r2SCAN+rVV10 run on amorphous Si3N4, surface groups: 4.3 NH2/nm² + 4.3 NH/nm², reaction [C6H5O]* + MoCl5 → Cl* + [C6H5O]MoCl4 at a full inhibitor layer of phenol (bound by phenol → C6H5O* + H*; 1.7 per nm²), 1.16 nm² cell (remark: not checked against measurements; its edge-sharing tetrahedra may be unusually reactive; one patch of a glass that a learned potential made; the slab has a lower form) finished: reaction energy from the separated reactants to the adsorbed products = -0.98 eV, reaction energy from the separated reactants to the separated products = 0.11 eV
transition-state theory on optB88-vdW//r2SCAN+rVV10 run on amorphous HfO2 with 6.7 OH per nm², reaction O-[C4H12NSi]* + Hf(OiPr)4 → O-Hf(OiPr)3* + [C4H12NSi]OiPr (Hf(OiPr)4 = tetraisopropoxohafnium) at a full inhibitor layer of bis(dimethylamino)dimethylsilane (bound by SiMe2(NMe2)2 + H* → SiC4H12N* + C2H7N; 1.7 per nm²), 1.19 nm² cell, gas at 10 Pa (remark: not checked against measurements; crowded by its periodic images; one patch of a glass that a learned potential made; with estimated vibrations) finished: log10 of the net rate per site in s⁻¹ at 150 °C, ignoring competing reactions = -13.1, log10 of the net rate per site in s⁻¹ at 250 °C, ignoring competing reactions = -11.4, log10 of the net rate per site in s⁻¹ at 350 °C, ignoring competing reactions = -10.3
rev-vdW-DF2//r2SCAN+rVV10 run on Si(100)-(2×1), with one OH and one H on each dimer, and every OH on the same side of the row, reaction O-H* + Ru(tmm)(CO)3 → O-Ru(CO)3(tmm·H)* (Ru(tmm)(CO)3 = tricarbonyl(trimethylenemethane)ruthenium), 1.18 nm² cell (remark: r2SCAN+rVV10 missed its lab check on barriers) finished: E_a from the adsorbed state = 0.98 eV, ΔE_TS (vs. separated reactants) = 0.47 eV
transition-state theory on r2SCAN+rVV10 run on clean Ru(10-10) surface, reaction MoO2Cl2 → MoO2Cl* + Cl* at a full inhibitor layer of aniline (bound by aniline → C6H6N* + ½ H2; 3.3 per nm²), 0.92 nm² cell, gas at 10 Pa (remark: not checked against measurements; an unconfirmed saddle; r2SCAN+rVV10's magnetism here may be an artefact; the inhibitors move aside, over an unknown barrier; the product can fall back, so it assumes a further step that takes 1 s; with estimated vibrations) finished: log10 of the net rate per site in s⁻¹ at 250 °C, ignoring competing reactions = -10.6, log10 of the net rate per site in s⁻¹ at 400 °C, ignoring competing reactions = -11.2, log10 of the net rate per site in s⁻¹ at 550 °C, ignoring competing reactions = -11.6
transition-state theory on optB88-vdW//r2SCAN+rVV10 run on wurtzite CoO(0001) with 5.7 bridging OH per nm² (a model of cobalt's native oxide), reaction Ru(tmm)(CO)3 → Ru(tmm)(CO)2* + CO (Ru(tmm)(CO)3 = tricarbonyl(trimethylenemethane)ruthenium) at a full inhibitor layer of ethanol (bound by EtOH + OH* → C2H5O* + H2O; 5.7 per nm²), 1.40 nm² cell, gas at 10 Pa (remark: not checked against measurements; from a constrained structure, not a true saddle; the final products' energy is unknown; the inhibitors move aside, over an unknown barrier; this method nearly closes the oxide's gap; with estimated vibrations) finished: log10 of the net rate per site in s⁻¹ at 150 °C, ignoring competing reactions = -43.0, log10 of the net rate per site in s⁻¹ at 250 °C, ignoring competing reactions = -34.9, log10 of the net rate per site in s⁻¹ at 350 °C, ignoring competing reactions = -29.4
transition-state theory on rev-vdW-DF2//r2SCAN+rVV10 run on clean Cu(111) surface, HfCl4 adsorbed on a full inhibitor layer of phenylphosphonic acid (bound by PhPO3H2 → PC6H6O3* + ½ H2; 4.7 per nm²), less one molecule per cell,, 1.48 nm² cell (remark: not checked against measurements; it binds more strongly between the inhibitors; with estimated vibrations) finished: activation energy for molecular desorption from the Arrhenius equation at 250 °C = 0.37 eV, log10 of the rate coefficient for molecular desorption in s⁻¹ at 150 °C = 12.0, log10 of the rate coefficient for molecular desorption in s⁻¹ at 250 °C = 12.9
transition-state theory on r2SCAN+rVV10 run on amorphous SiO2 surface with an OH density of 4.1 nm⁻², reaction C10H23OSi* + H* → C10H24OSi at a full inhibitor layer of (dimethylamino)dimethyl(octyl)silane (bound by SiMe2(nOct)(NMe2) + H* → SiC10H23* + C2H7N; 2.8 per nm²), 1.45 nm² cell (remark: this method missed its lab check on layers' densities and losses; a higher saddle may lie on the way; an unconfirmed saddle; one patch of a glass that a learned potential made; the slab has a lower form; with estimated vibrations) finished: activation energy of the forward reaction from the local Arrhenius slope at 250 °C = 1.82 eV, log10 of the forward Arrhenius prefactor in s⁻¹ at 250 °C = 13.5, log10 of the first-order rate constant of the forward reaction in s⁻¹ at 250 °C = -4.1, log10 k_r (reverse reaction, k_r in s⁻¹) at 250 °C = 12.6
transition-state theory on r2SCAN+rVV10 run on amorphous MoO3 with 4.1 OH/nm² (model of the native oxide on Mo), reaction O-[C4H12NSi]* + MoO2Cl2 → O-MoOCl2(O[C4H12NSi])* at a full inhibitor layer of bis(dimethylamino)dimethylsilane (bound by SiMe2(NMe2)2 + H* → SiC4H12N* + C2H7N; 2.0 per nm²), 1.46 nm² cell, gas at 10 Pa (remark: not checked against measurements; one patch of a glass that a learned potential made; with estimated vibrations) finished: log10 of the attempt frequency for reaction from the adsorbed state in s⁻¹ at 400 °C = 13.2, base-10 logarithm of the unimolecular rate constant from the adsorbed state in s⁻¹ at 400 °C = 0.8